First-principles data

Q: What does RPBE on rescaled PBEsol geometries give for a freestanding 0.79 nm (0001) film of Co (P63/mmc) (4 atomic planes, ordered array of 9.6 H adatoms per nm² on the upper surface, at 300 K, current flow in the [11-20] direction) (remark: not checked against measurements; for the clean film: a lower magnetic state may have been missed)?
A: The ballistic conductance ratio G/G_clean (same crystallographic direction) is 0.855.

Task: estimate the PBEsol on rescaled r²SCAN geometries result for a freestanding 1.09 nm (112) film of NbP (I41md) (10 atomic planes, asymmetric terminations, Nb-terminated upper surface with an ordered array of 3.4 O adatoms per nm², 300 K, current parallel to [1-10]) (remark: not checked against measurements; for the clean film: functionals differ widely on its moments).
Answer: ballistic conductance ratio G/G_clean (same crystallographic direction) 0.556

Q: What does RPBE on rescaled r²SCAN geometries give for a free-standing 1.13 nm thick (11-20) film of MoP (P-6m2) (7 atomic layers, with 5.6 O atoms/nm² adsorbed in an ordered layer on the top face, 300 K, current along [0001]) (remark: not checked against measurements; functionals differ widely on its moments; for the clean film: very sensitive to the Fermi level)?
A: The ballistic conductance ratio G/G_clean (same crystallographic direction) is 1.00.

Q: What does PBEsol on rescaled r²SCAN geometries give for a free-standing 0.87 nm thick (111) film of TiSi2 (Fddd) (with a the shortest axis and c the longest, 14 atomic layers, both faces Si-terminated and cut 0.28 Å above the next Si layer, with 4.4 H atoms/nm² adsorbed in an ordered layer on the top face, 300 K, current along [10-1]) (remark: not checked against measurements; for the clean film: partly reconstructed from the ideal cut)?
A: The ballistic conductance ratio G/G_clean (same crystallographic direction) is 0.829.